Simulation summary

r²SCAN+rVV10 run on Ga-substituted wurtzite Al0.75Sc0.25N (16.7% cation-site substitution), (0001) film at +3% biaxial strain, one quasi-random Al28Sc12Ga8N48 cell finished: mean Bader charge of Al = 2.49 e, mean Bader charge of Ga = 1.64 e, mean Bader charge of Sc = 1.90 e, mean Bader charge of N = -2.20 e